| Crystal | Symmetry | Case | Method | Result |
|---|---|---|---|---|
| C1 Ge3 Nb2 Si2 | Cmm2 | at the lattice parameters of Pb2Si2CGe3 | PBEsol+DMFT | theoretical VBM–CBM gap 0.00 eV |
| Sr3Ta2TiO9 | P-3m1 | -1.6% uniaxial strain along [11-20] | PBEsol+D3(BJ)-ATM | mean atomic volume 12.3 Å^3/atom |
| Ag2 Ba1 S3 Se1 Si1 | Cmm2 | - | mBEEF | me* 0.25 m0 |
| Au1 Hf4 Ir3 | Pm | - | SevenNet-l3i5 (machine-learned potential) | lowest optical-branch frequency at the BZ center (negative for an imaginary mode) 40.26 1/cm |